We ran LAK on r2SCAN geometries on an In atom (neighbours O at 2.04, 2.09, 2.30 and 2.37 Å; H at 1.73 Å; nearest metal In at 3.34 Å; 1.73 Å from the defect) at an O vacancy holding two H (charge 0; as two H on metals; the missing O was bonded to 3 In; nearest metals In at 1.9 Å, In at 2.1 Å, In at 2.3 Å, In at 3.1 Å and Ga at 3.4 Å) in amorphous In-Ga-Zn oxide (In:Ga:Zn = 2:1:1) (remark: such values missed their lab check, which had only other elements; a learned potential made the glass) and found that its quadrupole coupling constant C_Q of ¹¹⁵In is -374 MHz and its quadrupolar asymmetry is 0.86.
When an In atom (bonded to 6 O; to 5 O without the defect; 3.79 Å from the defect) at interstitial H (charge -1; as a hydroxyl; nearest metals Zn at 2.4 Å, Ga at 2.5 Å, Ga at 2.5 Å, Ga at 2.6 Å and Zn at 3.3 Å) in a-In–Ga–Zn–O with cation ratio In:Ga:Zn = 2:1:3 is calculated with LAK on r2SCAN geometries (remark: such values missed their lab check, which had only other elements; a learned potential made the glass; metals trap two of the electrons, and in HSE06 such forms are almost never as stable as charge +1; includes a lasting rearrangement of the glass), the quadrupole coupling constant C_Q of ¹¹⁵In is 203 MHz.